Simulation summary

Compound & Symmetry & System & Theory & Remark & Result \\
\hline
AgAlF$_6$Ni & #163 & calculated at 600 K & r2SCAN+U & - & single-grain lattice thermal conductivity κ$_l$ (a axis, 100 nm grain) 1.6 W/(m K); b-axis κ$_{ph}$ within one 100 nm crystallite 1.6 W/(m K); κ$_L$ ∥ c (within one 100 nm grain) 0.61 W/(m K) \\
Al$_2$O$_7$Sb$_2$Sr & #155 & calculated at 300 K & DFT (r2SCAN) & - & phonon thermal conductivity (κ$_{ph}$) 4.0 W/(m K); k$_L$ (no isotope scattering) 4.0 W/(m K); lattice contribution to the thermal conductivity with 100 nm grains 2.8 W/(m K); thermal diffusivity of the lattice 2.1 mm²/s; heat capacity at constant volume (C$_v$) 1.89 MJ/(m³ K); anharmonic phonon line width in % of frequency (heat-capacity-weighted average) 1.7 \\
FeS$_6$Ta$_2$ & #8 & - & r2SCAN+rVV10 & - & vibrational Helmholtz energy A$_{vib}$ at 50 K 49 meV/atom; vibrational Helmholtz energy A$_{vib}$ at 100 K 47 meV/atom; vibrational Helmholtz energy A$_{vib}$ at 200 K 36 meV/atom; vibrational Helmholtz energy A$_{vib}$ at 298 K 16 meV/atom; vibrational Helmholtz energy A$_{vib}$ at 600 K -86 meV/atom; vibrational Helmholtz energy A$_{vib}$ at 1000 K -279 meV/atom \\
GaPtTa & #216 & - & DFT (r2SCAN) & without LO-TO splitting & highest-frequency Γ mode without LO–TO splitting 201 cm-1 \\
Cs$_2$O$_3$Zr & #63 & - & DFT (r2SCAN) & - & computed minimum direct band gap 4.44 eV \\
AsCd$_2$Sb$_3$Sn$_2$ & #5 & calculated at 600 K & r2SCAN+rVV10 & - & cubic anharmonic force as a percentage of the harmonic force at classical thermal displacements 28; percentage contribution of four-phonon processes to the scattering of heat-carrying phonons 28; wave-like tunneling share of κ$_L$ in percent 6 \\
Ag$_6$O$_8$SSi & #141 & inner-shell 1s electrons of O atoms, reference: IrO2, in space group 136 & DFT (r2SCAN) & - & electron binding energy with the valence band edge E$_v$ taken as zero 530.06 eV; core-level shift 0.06 eV; core-level shift excluding final-state screening -1.30 eV; screening contribution to ΔE$_B$ 1.36 eV \\
Bi$_2$S$_3$ & #12 & conduction electrons & r2SCAN with spin–orbit coupling & The undoped crystal's own electrons and holes change the coefficient by 10 μV/K or more up to 10¹⁸ per cm³ at 600 K and up to 10¹⁹ at 900 K, and the second set's often at heavier doping and lower temperature too. Those values hang on the gap, and on giving electrons and holes the same relaxation time. r2SCAN usually makes a gap too narrow. HSE06 gives these bands a gap of 0.62 eV & absolute Seebeck coefficient S(T = 600 K) at doping level N = 1e+18 cm⁻³ -316 uV/K; absolute Seebeck coefficient S(T = 600 K) at doping level N = 1e+19 cm⁻³ -252 uV/K; absolute Seebeck coefficient S(T = 600 K) at doping level N = 1e+20 cm⁻³ -103 uV/K \\
La$_2$O$_7$Pt$_2$ & #227 & conduction electrons & r2SCAN with spin–orbit coupling & The undoped crystal's own electrons and holes change the coefficient by 10 μV/K or more up to 10¹⁸ per cm³ at 900 K, and the second set's often at heavier doping and lower temperature too. Those values hang on the gap, and on giving electrons and holes the same relaxation time. r2SCAN usually makes a gap too narrow. HSE06 gives these bands a gap of 2.43 eV & absolute Seebeck coefficient S(T = 300 K) at doping level N = 1e+18 cm⁻³ -559 uV/K; absolute Seebeck coefficient S(T = 300 K) at doping level N = 1e+19 cm⁻³ -362 uV/K; absolute Seebeck coefficient S(T = 300 K) at doping level N = 1e+20 cm⁻³ -176 uV/K; absolute Seebeck coefficient S(T = 300 K) at doping level N = 1e+21 cm⁻³ -51 uV/K \\
Ag$_2$HgS$_2$Se$_2$Si & #5 & conduction electrons & HSE06 with spin–orbit coupling & - & absolute Seebeck coefficient S(T = 600 K) at doping level N = 1e+18 cm⁻³ -370 uV/K; absolute Seebeck coefficient S(T = 600 K) at doping level N = 1e+19 cm⁻³ -186 uV/K; absolute Seebeck coefficient S(T = 600 K) at doping level N = 1e+20 cm⁻³ -64 uV/K \\
La3Cu3Bi4 & I-43d & - & r2SCAN+rVV10 & without LO-TO splitting & highest-frequency Γ mode without LO–TO splitting 162 cm-1 \\
SrCaF4 & I41/amd & - & DFT (r2SCAN) & - & vibrational frequency with the highest IR intensity 240 cm-1; band strength A of the most intense IR absorption 625 km/mol; sum of infrared (IR) band intensities 1461 km/mol; highest polar LO phonon frequency 431 cm-1 \\